DFT results

Q: What does rev-vdW-DF2//r²SCAN+rVV10 give for the etch step (*O)SiF3 + CH3F(g) → *OCH3 + SiF4(g) (CH3F breaking the last Si-O back bond; once the site has reacted with 2 HF) on noncrystalline SiO2 surface with 4.1 OH per 100 Å² (at the silicon atom originally bound to fluorine at 1.56, 1.57 and 1.57 Å and to oxygen at 1.60 Å, with the 1.60 Å bond being cleaved, 1.45 nm² slab model) (remark: not checked against measurements; one patch of a glass that a learned potential made; one site of one small amorphous model; the surface is metastable, as it has a lower form)?
A: The ΔE_ads prior to reaction (< 0 when bound) is -0.33 eV, the energy of reaction for infinitely separated reactants and products is 0.05 eV, the ΔE on going from isolated reactants to isolated products at the preferred site among those tested is -0.15 eV and the reaction energy from separated reactants to adsorbed products is -0.19 eV.